Calculated properties

Crystal; System; Functional; Remark; Result
AlGaN2(0001) with a Pd3P overlayer; -; r2SCAN meta-GGA; -; interfacial energy 1.31 J m-2
P213 RhSi(100) on top of P-43m Cu3TaS4(100); -; r²SCAN+rVV10; -; "d_min (film–substrate) 2.30 Å; potential step due to the interface dipole -0.24 eV"
Mo0.75W0.25Te2/GaS van der Waals heterostructure; -; r²SCAN+rVV10 with HSE06 band edges; this method failed a lab check: barrier for holes; valence band offset Ev(GaS) − Ev(Mo0.75W0.25Te2) -1.845 eV
Bi substituting for Si at the TiSi(111)/Si(001) interface; areal density 1.12 × 10¹⁴ cm⁻²; HSE06 hybrid DFT; "the reference site may not be converged; a lone dopant may differ; an idealized interface; the same calculation in r2SCAN failed its lab check"; "dopant energy at the interface relative to that in bulk TiSi -2.75 eV; impurity energy in bulk TiSi relative to bulk silicon 1.44 eV"
HfO2 with a crystalline Mo3WN4 overlayer, with 7 O/nm² at the interface; -; r2SCAN meta-GGA; "a learned potential made the glass; this method failed its lab check"; effective gate work function φm,eff 5.427 eV
P-3m1 La2O2S(01-11) on top of I4/mmm Nd2O2Te(102); -; r²SCAN+rVV10; -; "ideal work of separation 0.81 J m-2; d_min (film–substrate) 2.41 Å; potential step due to the interface dipole -0.31 eV"
P63/mmc AgCoO2(0001) on top of P63/mmc MoSe2(0001); -; r²SCAN+rVV10; -; "ideal work of separation 0.98 J m-2; d_min (film–substrate) 2.42 Å; potential step due to the interface dipole -0.35 eV"
P4/mmm FePt(100) on top of Pm-3n Nb3Te(110); -; r²SCAN+rVV10; -; "ideal work of separation 4.88 J m-2; d_min (film–substrate) 2.62 Å; ΔΦ (FePt relative to Nb3Te) 1.37 eV"